r2SCAN meta-GGA run on ScIrCuAl (F4̄3m) finished: Drude plasma energy ħΩ_p = 5.66 eV, r.m.s. Fermi speed = 5.79 ×10⁵ m/s, resistivity–mean free path product (ρλ) = 9.61 ×10⁻¹⁶ Ω m²
r2SCAN meta-GGA run on BaAgF₄ (Cmcm) finished: Drude plasma energy ħΩ_p = 2.01 eV, r.m.s. Fermi speed = 3.22 ×10⁵ m/s, resistivity–mean free path product (ρλ) = 40.1 ×10⁻¹⁶ Ω m², lowest plasma frequency ω_p = 0.07 eV, maximum plasma frequency = 2.87 eV, ρλ product along the best axis = 21.2 ×10⁻¹⁶ Ω m²
r²SCAN+U run on SrCa₇Mn₅Ti₃O₂₃ (P1) finished: Drude plasma energy ħΩ_p = 1.48 eV, r.m.s. Fermi speed = 4.69 ×10⁵ m/s, resistivity–mean free path product (ρλ) = 109 ×10⁻¹⁶ Ω m², lowest plasma frequency ω_p = 1.24 eV, maximum plasma frequency = 1.68 eV, ρλ product along the best axis = 89.9 ×10⁻¹⁶ Ω m²
r2SCAN meta-GGA run on SrCuGe (P-6m2) finished: Drude plasma energy ħΩ_p = 4.73 eV, r.m.s. Fermi speed = 5.85 ×10⁵ m/s, resistivity–mean free path product (ρλ) = 14.7 ×10⁻¹⁶ Ω m², lowest plasma frequency ω_p = 2.18 eV, maximum plasma frequency = 5.58 eV, ρλ product along the best axis = 11.3 ×10⁻¹⁶ Ω m²